First-principles data

one adsorbed Pb atom on an Ag(111) substrate by PBEsol (remark: the same calculation in r2SCAN+rVV10 missed its lab check on metal adatoms) -> Eb of the adatom relative to the free atom (negative = bound) -3.025 eV
one adsorbed Na atom on an Al(111) substrate by PBEsol (remark: the same calculation in r2SCAN+rVV10 missed its lab check on metal adatoms) -> Eb of the adatom relative to the free atom (negative = bound) -1.524 eV
a single Co adatom on Cu(111) with Pd in a quarter of its top layer by RPBE (remark: the same calculation in r2SCAN+rVV10 missed its lab check on metal adatoms; the added element's arrangement is assumed) -> Eb of the adatom relative to the free atom (negative = bound) -2.335 eV
single Os adatom on one-layer WSe₂ by r²SCAN+rVV10 (remark: this method missed its lab check on metal adatoms; the adatom is metastable, as it's lower once it enters or rearranges the surface) -> Eb of the adatom relative to the free atom (negative = bound) -2.104 eV
one adsorbed Re atom on an Au(100) substrate by RPBE (remark: the same calculation in r2SCAN+rVV10 missed its lab check on metal adatoms; the adatom is metastable, as it's lower once it enters or rearranges the surface) -> Eb of the adatom relative to the free atom (negative = bound) -3.036 eV
isolated Al(ads) on biaxially strained Ir(111) (ε = −3%, compressive) by PBEsol (remark: the same calculation in r2SCAN+rVV10 missed its lab check on metal adatoms) -> Eb of the adatom relative to the free atom (negative = bound) -4.404 eV
single sodium atom supported on bare m-ZrO₂(-111) by PBEsol (remark: the same calculation in r2SCAN+rVV10 missed its lab check on metal adatoms) -> Eb of the adatom relative to the free atom (negative = bound) -0.860 eV
individual W adatom on Pt(111) in the presence of 0.25 ML of coadsorbed I by PBEsol (remark: the same calculation in r2SCAN+rVV10 missed its lab check on metal adatoms; the added element's arrangement is assumed) -> Eb of the adatom relative to the free atom (negative = bound) -7.987 eV
one adsorbed Ag atom on an Zn(0001) substrate by r²SCAN+rVV10 (remark: this method missed its lab check on metal adatoms) -> Eb of the adatom relative to the free atom (negative = bound) -1.738 eV
a single V adatom on Si(100)-(2×1), with one Cl on each dimer atom by rev-vdW-DF2 (remark: the same calculation in r2SCAN+rVV10 missed its lab check on metal adatoms; the adatom is metastable, as it's lower once it enters or rearranges the surface) -> Eb of the adatom relative to the free atom (negative = bound) -3.313 eV
one adsorbed Ir atom on an Hf(0001) substrate by PBEsol (remark: the same calculation in r2SCAN+rVV10 missed its lab check on metal adatoms) -> Eb of the adatom relative to the free atom (negative = bound) -9.266 eV
isolated P adatom on the bare RuAl(110) surface by RPBE (remark: not checked against measurements) -> Eb of the adatom relative to the free atom (negative = bound) -4.877 eV
single Cr adatom on one-layer MoTe₂ by rev-vdW-DF2 (remark: the same calculation in r2SCAN+rVV10 missed its lab check on metal adatoms; a closer site of lower spin may have been missed) -> Eb of the adatom relative to the free atom (negative = bound) -1.103 eV
one adsorbed Bi atom on an Fe(100) substrate by r²SCAN+rVV10 (remark: this method missed its lab check on metal adatoms) -> Eb of the adatom relative to the free atom (negative = bound) -4.039 eV
a single Pb adatom on bare GaN(10-10) by r²SCAN+rVV10 (remark: this method missed its lab check on metal adatoms) -> Eb of the adatom relative to the free atom (negative = bound) -2.599 eV
a single W adatom on bare wurtzite ZnO(10-10) by HSE06+D3(BJ)//r²SCAN+rVV10 (remark: the same calculation in r2SCAN+rVV10 missed its lab check on metal adatoms; the adatom is metastable, as it's lower once it enters or rearranges the surface; the program warned about an electronic state) -> Eb of the adatom relative to the free atom (negative = bound) -2.914 eV
a single W adatom on Ti(0001) by RPBE (remark: the same calculation in r2SCAN+rVV10 missed its lab check on metal adatoms; functionals disagree on its spin) -> Eb of the adatom relative to the free atom (negative = bound) -5.400 eV
one adsorbed C atom on an Nb(110) substrate by PBEsol (remark: not checked against measurements; the adatom is metastable, as it's lower once it enters or rearranges the surface) -> Eb of the adatom relative to the free atom (negative = bound) -8.923 eV
one Nb adatom on O/TiN(111) (θ_O = 1 ML, O on the sites of the next N layer) by r²SCAN+rVV10 (remark: this method missed its lab check on metal adatoms; an idealized termination) -> Eb of the adatom relative to the free atom (negative = bound) -4.951 eV
a single Cr adatom on Pd(100) by r²SCAN+rVV10 (remark: this method missed its lab check on metal adatoms; the slab's magnetism may be an artefact) -> Eb of the adatom relative to the free atom (negative = bound) -3.505 eV
single Ga atom adsorbed on clean orthorhombic NiSi(010) (Pnma axes, b shortest) by rev-vdW-DF2 (remark: the same calculation in r2SCAN+rVV10 missed its lab check on metal adatoms; probably depends on the cell's size; the thin slab distorts; the surface is metastable, as it has a lower form) -> Eb of the adatom relative to the free atom (negative = bound) -3.456 eV
lone iron adatom on otherwise adsorbate-free β-Si₃N₄(0001) by rev-vdW-DF2 (remark: the same calculation in r2SCAN+rVV10 missed its lab check on metal adatoms; the surface is metastable, as it has a lower form) -> Eb of the adatom relative to the free atom (negative = bound) -4.609 eV
single Mn atom adsorbed on monolayer 1T-HfSe₂ by rev-vdW-DF2 (remark: the same calculation in r2SCAN+rVV10 missed its lab check on metal adatoms; a closer site of lower spin may have been missed) -> Eb of the adatom relative to the free atom (negative = bound) -2.428 eV
isolated Zn adatom on the bare InAs(110) surface by PBEsol (remark: the same calculation in r2SCAN+rVV10 missed its lab check on metal adatoms) -> Eb of the adatom relative to the free atom (negative = bound) -0.918 eV